Task: estimate the HSE06 result for CaMgTe2 (P3m1).
Answer: calculated direct band gap 2.50 eV